Simulation summary

1. hcp Tc [P63/mmc]: DFT (PBEsol) bulk modulus 330 GPa; vs measured: bulk modulus 278 GPa (hcp, polycrystal, 298 K)
2. zincblende boron nitride: DFT (PBE) bulk modulus 374 GPa; vs measured: bulk modulus 369 GPa (cubic)